Calculated properties

crystal, case, functional, result
GeH2(GeH3)-OH dissolved in water, "unreacted, with the bond to be attacked shown as a dash", ωB97M-V/SMD//B3LYP-D4, Ge-O Wiberg bond order (bond to the leaving group) 0.73; intrinsic atomic orbital charge on the central Ge 0.71 e; intrinsic atomic orbital charge on the leaving O -0.90 e; HOMO energy -9.608 eV; LUMO energy (may be a diffuse state) 1.107 eV
second intermediate in the aqueous cleavage of the Ge-O bond of GeCl(OH)2-OGeH3 (a cluster model of GeO2) by F⁻, "3 further explicit waters, etchant at 1 mol/L, associative path; at this point: adduct", ωB97M-V/SMD//B3LYP-D4, Ge-O Wiberg bond order (bond to the leaving group) 0.63; intrinsic atomic orbital charge on the central Ge 1.61 e; intrinsic atomic orbital charge on the leaving O -0.93 e; Ge-F Wiberg bond order (new bond) 0.50
aqueous Ge(OGeH3)(OH)2-OGeH3, before any attack on the bond shown by the dash, ωB97M-V/SMD//B3LYP-D4, Ge-O Wiberg bond order (bond to the leaving group) 0.79; intrinsic atomic orbital charge on the central Ge 1.76 e; intrinsic atomic orbital charge on the leaving O -0.94 e; HOMO energy -10.686 eV; LUMO energy (may be a diffuse state) 0.555 eV
the first intermediate in the aqueous cleavage of the Ge-O bond of Ge(OH)3-OH by HF, "3 further explicit waters, etchant at 1 mol/L, associative path; at this point: adduct", ωB97M-V/SMD//B3LYP-D4, Ge-O Wiberg bond order (bond to the leaving group) 0.68; intrinsic atomic orbital charge on the central Ge 1.77 e; intrinsic atomic orbital charge on the leaving O -0.85 e; Ge-F Wiberg bond order (new bond) 0.47